Simulation summary

SiO2 in Cmcm, +0.5% biaxial strain in the (100) plane / non-SCC DFTB (tight binding) / E(ε) − E(0): 0.275 meV per atom / half-trace of the in-plane stress tensor (compression negative): 0.502 GPa
rutile GeO₂, +0.75% [110] uniaxial strain / PET-OMat-S (machine-learned potential) / E(ε) − E(0): 0.586 meV per atom / uniaxial stress (tension positive): 2.570 GPa
LaAu2Si2 in I4/mmm, -0.5% biaxial strain in the (001) plane / PET-MAD-S 1.6 (machine-learned potential) / E(ε) − E(0): 0.511 meV per atom / half-trace of the in-plane stress tensor (compression negative): -0.849 GPa
monoclinic ZrCl₄ in P2/c, biaxially strained by +0.75% in the (010) plane / PET-OMat-S+D3(BJ) (machine-learned potential) / E(ε) − E(0): 0.258 meV per atom / half-trace of the in-plane stress tensor (compression negative): 0.190 GPa